DFT results

Calculations on Sr3CaPt [Pm-3m] with DFT-r2SCAN yield a net magnetization of 0.0 Bohr magnetons per atom.
With DFT-r2SCAN, we obtain for Ti<sub>3</sub>SnC<sub>2</sub> [R3m, #160] a net magnetization of 0.0 Bohr magnetons per atom.